GaP (gallium monophosphide), Sb(Ga) by DFT-r2SCAN => Bader charge of the Sb atom (defect charge +2) 0.87 e, Bader charge of the Sb atom (defect charge +1) 0.80 e, Bader charge of the Sb atom (defect charge 0) 0.75 e, Bader charge of the Sb atom (defect charge -1) 0.53 e
B1-phase AlN with Ca occupying 8.33% and Ge occupying 8.33% of cation sites, stress-free, one quasi-random Al40Ca4Ge4N48 cell by DFT-r2SCAN (remark: the same calculation in r2SCAN+rVV10 missed its lab check) => energy relative to the wurtzite phase 394.2 meV per formula unit
initially clean m-ZrO₂(-111) with an adsorbed HBr density of 6.8 × 10¹⁴ cm⁻², 1.33 nm² cell by r²SCAN+rVV10 (remark: a rebuilt layer, which a real surface needn't reach) => mean Bader charge before the modification (surface Zr bonded to 1 Br of the added atoms) 2.65 e, mean Bader charge after the modification (surface Zr bonded to 1 Br of the added atoms) 2.62 e, mean length of the intact back bonds to O before the modification (surface Zr bonded to 1 Br of the added atoms) 2.183 Å, mean length of the intact back bonds to O after the modification (surface Zr bonded to 1 Br of the added atoms) 2.145 Å
amorphous Al2O3 with 7.2 OH per nm², reaction O-H* + MoCl5 → O-MoCl4* + HCl at a full inhibitor layer of hexafluoroacetylacetone (enol) (bound by Hhfac + OH* → C5HO2F6* + H2O; 2.7 per nm²), 1.11 nm² cell, gas at 10 Pa by transition-state theory on r²SCAN+rVV10 (remark: not checked against measurements; one patch of a glass that a learned potential made; the slab has a lower form; with estimated vibrations) => log10 of the net rate per site in s⁻¹, ignoring competing reactions (250 °C) -18.6, log10 of the net rate per site in s⁻¹, ignoring competing reactions (400 °C) -15.0, log10 of the net rate per site in s⁻¹, ignoring competing reactions (550 °C) -12.7
amorphous In-Ga-Zn-O (In:Ga:Zn = 3:1:2), Zn atom (bonded to 4 O; 3.86 Å from the defect) at an O vacancy (charge +2; the missing O was bonded to 1 In, 1 Ga and 2 Zn; nearest metals Ga at 1.9 Å, In at 2.4 Å, Zn at 2.4 Å, Zn at 2.9 Å and Zn at 3.0 Å) by DFT-r2SCAN (remark: not checked against measurements; a learned potential made the glass; includes a lasting rearrangement of the glass; without the cell's charged background, about 0.2 eV higher per unit of positive charge; with the core hole its sign may differ) => initial-state Zn 1s binding-energy shift (relative to its element's mean in the defect-free film) 0.45 eV, initial-state Zn 1s binding-energy shift (relative to the same atom without the defect) 0.15 eV
tetragonal lead(II) titanate, Coᵢ, with the pure elements as reservoirs by DFT-HSE06 (remark: a lower state may be missing; a hybrid suits this metal reservoir poorly; not checked against measurements) => formation energy with Fermi level in mid gap 0.48 eV, most stable charge with Fermi level in mid gap 2 e, formation energy with Fermi level at valence band top (charge +3) -3.45 eV, formation energy with Fermi level at valence band top (charge +2) -2.67 eV, formation energy with Fermi level at valence band top (charge +1) -0.59 eV
CaMgPd (space group Pnma), r2SCAN structure, axes b < a < c by PBEsol + Boltzmann transport with a constant mean free path (remark: the same calculation in r2SCAN missed its lab check) => ordinary weak-field Hall coefficient at 295 K (negative if electron-like) (field along a) -2.15 ×10⁻¹⁰ m³/C, ordinary weak-field Hall coefficient at 295 K (negative if electron-like) (field along b) -0.155 ×10⁻¹⁰ m³/C, ordinary weak-field Hall coefficient at 295 K (negative if electron-like) (field along c) -0.972 ×10⁻¹⁰ m³/C, ordinary weak-field Hall coefficient at 295 K (negative if electron-like) (averaged over directions) -1.09 ×10⁻¹⁰ m³/C
(111)-oriented bixbyite In₂O₃ with 3.4 oxygen atoms per nm² of its clean surface exchanged for bromine at 2 Br per O, reaction O(surface) + 2 HBr(g) → 2 Br(surface) + H2O(g), 1.78 nm² cell by RPBE//r²SCAN+rVV10 (remark: not checked against measurements; a rebuilt layer, which a real surface needn't reach) => mean reaction energy (from zero up to this coverage) -1.69 eV, mean reaction energy (from 1.7 per nm² up to this coverage) -1.09 eV
cyclo-CH(CH₃)CH₂CH₂CH₂CH₂CH₂_ads at the Mo(110) surface by optB88-vdW//rev-vdW-DF2 (remark: the same calculation in rev-vdW-DF2 missed its lab check) => adsorption energy (negative if bound) -0.85 eV, formation energy (against CH4(g) and H2(g)) 3.51 eV
amorphous In-Ga-Zn oxide (In:Ga:Zn = 5:1:6), O atom (neighbours Zn at 1.94 Å (which has 3 O), In at 2.09 Å (6 O), In at 2.16 Å (6 O); 3.1 Å from the defect) at an O vacancy (charge 0; the missing O was bonded to 1 In, 1 Ga and 1 Zn; nearest metals Zn at 1.5 Å, Ga at 1.7 Å, In at 2.7 Å, Zn at 3.2 Å and Zn at 3.4 Å) by DFT-r2SCAN (remark: not checked against measurements; a learned potential made the glass; it may ionize in a larger cell; with the core hole its sign may differ) => initial-state O 1s binding-energy shift (relative to its element's mean in the defect-free film) -1.03 eV, initial-state O 1s binding-energy shift (relative to the same atom without the defect) -0.55 eV
amorphous indium zinc oxide with an atomic In:Zn ratio of 2:1, In atom (bonded to 6 O; 3.82 Å from the defect) at an O vacancy holding two H (charge 0; as two H on metals; the missing O was bonded to 2 In and 2 Zn; nearest metals In at 2.1 Å, Zn at 2.2 Å, Zn at 2.3 Å, In at 2.3 Å and Zn at 3.3 Å) by HSE06 on r²SCAN geometries (remark: such values missed their lab check, which had only other elements; a learned potential made the glass; the sign means little, as η is near 1) => quadrupole coupling C_Q of ¹¹⁵In -205 MHz
CH₃C(O)CHC(CH)O surface species on a CoSi₂(111) slab with silicon termination by rev-vdW-DF2 => net Bader charge on the adsorbate -2.15 e, work function change on adsorption (one adsorbate per 1.12 nm²) -0.60 eV, highest harmonic wavenumber of the adsorbate 3095 cm-1
the gas-phase reaction RuO4 + Si(OH)(NH2)3 → RuO3(OSi(NH2)3)(OH), second reactant: a molecular model of a silanol on nitride; surface modeled: silicon nitride by transition-state theory with Eckart tunneling on CCSD(T)//ωB97X-D3(BJ) (remark: not checked against measurements; its basis overbinds saddles with such heavy atoms, so the barrier is probably too low) => log10 of the rate constant in cm³ molecule⁻¹ s⁻¹ (100 °C, high-pressure limit) -29.9, log10 of the rate constant in cm³ molecule⁻¹ s⁻¹ (200 °C, high-pressure limit) -26.8, log10 of the rate constant in cm³ molecule⁻¹ s⁻¹ (300 °C, high-pressure limit) -24.8, log10 of the rate constant in cm³ molecule⁻¹ s⁻¹ (400 °C, high-pressure limit) -23.3
crystalline InGaZnO₄ (R3m) at a substitutional Sb doping level of 3.1×10²¹/cm³ (In-site fraction 25%), crystal with Ga and Zn in separate layers, periodic array of neutral dopants, at the undoped r2SCAN lattice, no spin-orbit coupling by LAK on r²SCAN geometries (remark: not checked against measurements; the conduction band edge is ill-defined) => shift on doping of the lowest level into which the conduction band edge splits -1.211 eV, spectral weight of the lowest level into which the conduction band edge splits 57 %, shift on doping of the second-lowest level into which the conduction band edge splits 1.069 eV, spectral weight of the second-lowest level into which the conduction band edge splits 40 %
phosphosilicate glass with one P to eight Si (modelled as Si32P4O74), one NH3 molecule, at one cell's bottleneck, in a ring of 8 Si, 1 P and 9 O atoms, centred 1.62 Å from the nearest atom of the undisturbed glass, closest contact N to Si 1.88 Å by r²SCAN on r²SCAN+rVV10 geometries (remark: not checked against measurements; the glass is a bond-switching model; a lower path may be missing) => barrier to permeation (highest point of the easiest path through the glass, relative to the free gas) 0.60 eV, barrier to diffusion (highest point of the easiest path through the glass, relative to the lowest site) 1.10 eV
[Ba(H₃SiO₄)(H₂O)₇]⁺ dissolved in water, dodecahedral, singlet, ligand bound by 1 OH, protonated at O ×2 and coordinated O; ligand, in any protonation state: silicate by B3LYP-D4/C-PCM with no outer waters => O-H bond length of the most positive H 0.970 Å, zero-point energy 551.9 kJ/mol, coordination number of Ba 8
gaseous CrO2(NEt2)2 by PBE0-D3(BJ) => Cr-O distance (centre to ligand) 1.563 Å, Cr-N distance (centre to ligand) 1.797 Å, intrinsic atomic orbital charge on the central Cr 1.39 e, Bader charge on the central Cr 2.06 e
diamond-cubic Ge (space group Fd-3m), Ag on Ge's site, net spin 0 μB at charge +1 and 1 μB at charge 0 by DFT-r2SCAN (remark: the spin is unsure; the carrier changes its orbital on the way; depends on the cell's size; from an extrapolated curve; such barriers missed their lab check, and real ones can be far lower) => classical capture barrier from the configuration-coordinate curves (electron capture at charge +1) 1.54 eV, classical capture barrier from the configuration-coordinate curves (hole capture at charge 0) 0.00 eV
electron-induced dipolar dissociation of gaseous SeO₂(OH)₂ into O⁻ and SeO(OH)₂⁺ by CCSD(T)//ωB97X-D3(BJ) (remark: not checked against measurements) => thermochemical threshold energy at 0 K 11.84 eV
single Cu adatom at an In-substituted B-type step of Cu(111), with every second edge atom replaced by In by transition-state theory on PBEsol with r²SCAN+rVV10's prefactor (remark: the same calculation in r2SCAN+rVV10 missed its lab check on barriers; the adatom is metastable, as it's lower once it enters or rearranges the surface; the added element's arrangement is assumed; only a scale, as the barrier is under 3 kT) => rate per path of hopping on the terrace (25 °C) 2.6e+11 s⁻¹, rate per path of hopping on the terrace (100 °C) 3.9e+11 s⁻¹, rate per path of hopping on the terrace (250 °C) 6.2e+11 s⁻¹, rate per path of hopping on the terrace (400 °C) 8.1e+11 s⁻¹
InGaZnO₄ (amorphous, low density, 5.24 g/cm³), In atom (bonded to 4 O at 2.02 to 2.09 Å), defect-free, quenched sample 7 by DFT-r2SCAN (remark: such values missed their lab check, which had only other elements; a learned potential made the glass) => quadrupole coupling C_Q of ¹¹⁵In 278 MHz, field-gradient asymmetry η 0.84
gaseous Y(tBu)Cl2, name: (tert-butyl)dichloroyttrium by ωB97M-V//ωB97X-D3(BJ) => C 2p share of the orbital emptied by vertical ionization 60 %, H 1s share of the orbital emptied by vertical ionization 16 %, Y 4d share of the orbital emptied by vertical ionization 11 %, share of the orbital emptied by vertical ionization that lies outside the free atoms' occupied shells 5 %, root-mean-square radius of the orbital emptied by vertical ionization 1.7 Å
interstitial hydrogen in amorphous gallium zinc oxide (Ga:Zn = 5:1), mean over sites by HISS (remark: a learned potential made the glass; not checked against measurements; some of its traps are shallow in r2SCAN, and may ionise in a larger cell) => energy as a hydroxyl beside two trapped electrons less that as a hydride (charge -1) 0.01 eV
a-SiO₂ with an OH site density of 4.1 sites/nm², reaction O-H* + Ru(EtCp)2 → O-Ru(EtCp)* + EtCpH (Ru(EtCp)2 = bis(ethylcyclopentadienyl)ruthenium) at a full inhibitor layer of butyltrihydroxysilane (bound by Si(nBu)(OH)3 + H* → SiC4H11O2* + H2O; 2.8 per nm²), less one molecule per cell,, 1.45 nm² cell by optB88-vdW//r²SCAN+rVV10 (remark: not checked against measurements; one patch of a glass that a learned potential made; the slab has a lower form) => reaction energy (from the separated reactants to the adsorbed products) -0.22 eV